Relaxed structures from a DFT study of Pt2Si (I4/mmm); in shear on (011) along [100]

They can include metastable forms, forms that only their symmetry keeps from distorting, and reference structures, such as a clean host or a free molecule. Many lattices were held, and may come from another functional.

The crystal (Pt2Si), relaxed in r2SCAN with its shear strain held at 1.4% and its other strains free:
{"group": "P-1", "cell": {"a": 3.943, "b": 3.944, "c": 4.053, "alpha": 118.87, "beta": 118.19, "gamma": 90.42}, "sites": [["Pt", "2i", 0.2508, 0.7499, 0.4999], ["Si", "1a", 0, 0, 0]]}

The crystal (Pt2Si), relaxed in r2SCAN with its shear strain held at 3.5% and its other strains free:
{"group": "P-1", "cell": {"a": 3.943, "b": 3.946, "c": 4.015, "alpha": 118.86, "beta": 117.1, "gamma": 91.05}, "sites": [["Pt", "2i", 0.2519, 0.7497, 0.4996], ["Si", "1a", 0, 0, 0]]}

The crystal (Pt2Si), relaxed in r2SCAN with its shear strain held at 7% and its other strains free:
{"group": "P-1", "cell": {"a": 3.947, "b": 3.952, "c": 3.954, "alpha": 118.86, "beta": 115.29, "gamma": 92.12}, "sites": [["Pt", "2i", 0.2535, 0.7488, 0.4984], ["Si", "1a", 0, 0, 0]]}

The crystal (Pt2Si), relaxed in r2SCAN with its shear strain held at 5.25% and its other strains free:
{"group": "P-1", "cell": {"a": 3.944, "b": 3.948, "c": 3.984, "alpha": 118.85, "beta": 116.19, "gamma": 91.58}, "sites": [["Pt", "2i", 0.2527, 0.7493, 0.499], ["Si", "1a", 0, 0, 0]]}

The crystal (Pt2Si), relaxed in r2SCAN with its shear strain held at 6.12% and its other strains free:
{"group": "P-1", "cell": {"a": 3.945, "b": 3.95, "c": 3.969, "alpha": 118.86, "beta": 115.74, "gamma": 91.85}, "sites": [["Pt", "2i", 0.2531, 0.749, 0.4987], ["Si", "1a", 0, 0, 0]]}

The crystal (Pt2Si), relaxed in r2SCAN with its shear strain held at 7.88% and its other strains free:
{"group": "P-1", "cell": {"a": 3.939, "b": 3.95, "c": 3.954, "alpha": 92.39, "beta": 118.87, "gamma": 114.85}, "sites": [["Pt", "2i", 0.4981, 0.2539, 0.7485], ["Si", "1a", 0, 0, 0]]}

The crystal (Pt2Si), relaxed in r2SCAN with its shear strain held at 8.32% and its other strains free:
{"group": "P-1", "cell": {"a": 3.931, "b": 3.953, "c": 3.957, "alpha": 92.55, "beta": 118.88, "gamma": 114.67}, "sites": [["Pt", "2i", 0.4978, 0.2541, 0.7483], ["Si", "1a", 0, 0, 0]]}

The crystal (Pt2Si), relaxed in PBEsol with its shear strain held at 1.4% and its other strains free:
{"group": "P-1", "cell": {"a": 3.93, "b": 3.931, "c": 4.042, "alpha": 118.85, "beta": 118.18, "gamma": 90.44}, "sites": [["Pt", "2i", 0.2508, 0.7499, 0.4999], ["Si", "1a", 0, 0, 0]]}

The crystal (Pt2Si), relaxed in PBEsol with its shear strain held at 3.5% and its other strains free:
{"group": "P-1", "cell": {"a": 3.93, "b": 3.933, "c": 4.004, "alpha": 118.82, "beta": 117.11, "gamma": 91.09}, "sites": [["Pt", "2i", 0.252, 0.7496, 0.4996], ["Si", "1a", 0, 0, 0]]}

The crystal (Pt2Si), relaxed in PBEsol with its shear strain held at 7% and its other strains free:
{"group": "P-1", "cell": {"a": 3.935, "b": 3.94, "c": 3.943, "alpha": 118.79, "beta": 115.33, "gamma": 92.19}, "sites": [["Pt", "2i", 0.2538, 0.7486, 0.4984], ["Si", "1a", 0, 0, 0]]}

The crystal (Pt2Si), relaxed in PBEsol with its shear strain held at 5.25% and its other strains free:
{"group": "P-1", "cell": {"a": 3.932, "b": 3.936, "c": 3.973, "alpha": 118.8, "beta": 116.22, "gamma": 91.64}, "sites": [["Pt", "2i", 0.2529, 0.7492, 0.499], ["Si", "1a", 0, 0, 0]]}

The crystal (Pt2Si), relaxed in PBEsol with its shear strain held at 6.12% and its other strains free:
{"group": "P-1", "cell": {"a": 3.933, "b": 3.938, "c": 3.958, "alpha": 118.8, "beta": 115.77, "gamma": 91.91}, "sites": [["Pt", "2i", 0.2534, 0.7489, 0.4987], ["Si", "1a", 0, 0, 0]]}

The crystal (Pt2Si), relaxed in PBEsol with its shear strain held at 7.88% and its other strains free:
{"group": "P-1", "cell": {"a": 3.926, "b": 3.939, "c": 3.946, "alpha": 92.49, "beta": 118.8, "gamma": 114.94}, "sites": [["Pt", "2i", 0.498, 0.2542, 0.7483], ["Si", "1a", 0, 0, 0]]}

The crystal (Pt2Si), relaxed in RPBE with its shear strain held at 1.4% and its other strains free:
{"group": "P-1", "cell": {"a": 3.989, "b": 3.99, "c": 4.108, "alpha": 118.82, "beta": 118.12, "gamma": 90.42}, "sites": [["Pt", "2i", 0.2508, 0.7499, 0.4999], ["Si", "1a", 0, 0, 0]]}

The crystal (Pt2Si), relaxed in RPBE with its shear strain held at 3.5% and its other strains free:
{"group": "P-1", "cell": {"a": 3.989, "b": 3.992, "c": 4.069, "alpha": 118.81, "beta": 117.03, "gamma": 91.04}, "sites": [["Pt", "2i", 0.2519, 0.7497, 0.4996], ["Si", "1a", 0, 0, 0]]}

The crystal (Pt2Si), relaxed in RPBE with its shear strain held at 7% and its other strains free:
{"group": "P-1", "cell": {"a": 3.996, "b": 3.997, "c": 4.007, "alpha": 118.82, "beta": 115.24, "gamma": 92.1}, "sites": [["Pt", "2i", 0.2534, 0.7488, 0.4985], ["Si", "1a", 0, 0, 0]]}

The crystal (Pt2Si), relaxed in RPBE with its shear strain held at 5.25% and its other strains free:
{"group": "P-1", "cell": {"a": 3.991, "b": 3.994, "c": 4.037, "alpha": 118.81, "beta": 116.13, "gamma": 91.57}, "sites": [["Pt", "2i", 0.2527, 0.7493, 0.4991], ["Si", "1a", 0, 0, 0]]}

The crystal (Pt2Si), relaxed in RPBE with its shear strain held at 6.12% and its other strains free:
{"group": "P-1", "cell": {"a": 3.993, "b": 3.995, "c": 4.022, "alpha": 118.81, "beta": 115.69, "gamma": 91.83}, "sites": [["Pt", "2i", 0.2531, 0.7491, 0.4988], ["Si", "1a", 0, 0, 0]]}

The crystal (Pt2Si), relaxed in RPBE with its shear strain held at 8.32% and its other strains free:
{"group": "P-1", "cell": {"a": 3.981, "b": 4.005, "c": 4.008, "alpha": 92.58, "beta": 114.71, "gamma": 118.83}, "sites": [["Pt", "2i", 0.4979, 0.7484, 0.254], ["Si", "1a", 0, 0, 0]]}

The crystal (Pt2Si), relaxed in RPBE with its shear strain held at 7.88% and its other strains free:
{"group": "P-1", "cell": {"a": 3.99, "b": 4.001, "c": 4.002, "alpha": 92.41, "beta": 118.82, "gamma": 114.85}, "sites": [["Pt", "2i", 0.498, 0.2538, 0.7485], ["Si", "1a", 0, 0, 0]]}
